When PdFeOTe (space group P4/nmm) (at 3 GPa) is calculated with N12-SX, the net spin moment is 0.9 μB/atom.

When MnAg2AuS4 (space group I-42m) is calculated with TM, the average volume per atom is 21 A^3/atom.

When V6Ge2P (space group P-62m) is calculated with vdW-DF-cx, the N(E) within ~0.2 eV of E_F is 1.037 states/eV per atom.

When VNi2Zn (space group P4/mmm) (on the lattice of VRu2Zn) is calculated with r2SCAN, the mean nearest-neighbour distance is 2.573 Å and the Ni-site bond length averaged over the 14 nearest neighbours is 2.757 Å.

When Sc6O (space group P-31m) (at 2 GPa) is calculated with HSE06 (remark: without LO-TO splitting), the highest-frequency Γ mode without LO–TO splitting is 359 cm⁻¹.

When ScCa2BiO6 (space group R3) (+3.38% shear strain between [0001] and [11-20]) is calculated with r2SCAN, the mean nearest-neighbour distance is 2.117 Å, the shortest Ca–neighbor distance in the first coordination shell is 2.313 Å and the d_max from Ca to its first coordination shell is 2.504 Å.

When ordered Mg0.5Zn0.5O (space group P-6m2) (+1.6% uniaxial strain along [1-100]) is calculated with PBEsol, the strain-induced change in total energy is 0.807 meV per atom and the uniaxial stress (tension positive) is 1.552 GPa.

When GaSe (gallium selenide) (space group Pnnm) is calculated with PBEsol, the calculated E_gap is 1.1 eV. When GaSe (layered) is measured, the band gap is 2.05 eV.

We ran PBEsol on GaVO4 (space group Cmcm) and found that its aggregate shear-wave velocity V_S is 3.612 km/s and its Debye temperature derived from elastic moduli is 529.4 K.

When CdZn2S2Se (space group I-4m2) (at 2 GPa) is calculated with r2SCAN, the change in cell volume is -2.731 %.

We ran optPBE-vdW on BaAuAgSn2 (space group F222) and found that its average volume per atom is 28 A^3/atom.

When ordered CaAs0.25P2.75 (space group P1) is calculated with r2SCAN, the unit-cell parameter a is 5.879 Å, the b-axis length is 7.813 Å, the unit-cell parameter c is 8.343 Å, the density is 2.663 g/cc, the mean nearest-neighbour distance is 2.383 Å and the shortest Ca–neighbor distance in the first coordination shell is 2.911 Å.